## Li2CdI4 (space group C2/m, no. 12)
r2SCAN meta-GGA results
calculated bandgap: 2.75 eV

## Mg2Ti4CN (space group P-3m1, no. 164)
HSE06 hybrid DFT results
calculated bandgap: 0.00 eV